Calculated properties

r2SCAN+D3(BJ) gives Hf3S2Se2Te2 in P3m1, trigonal ((0001)-plane biaxial strain: -0.75%) a DOS near EF (about ±0.2 eV) of 0.180 states/eV per atom, a strain energy of 1.197 meV/atom and an average of the two in-plane principal stresses (tension taken as positive) of -0.993 GPa.